Calculated properties

Compound; Space group; Functional; Maximum ρλ over the transport axes [×10⁻¹⁶ Ω m²]
tetragonal Ca2Mn2As2N; I4/mmm; r2SCAN; 64.4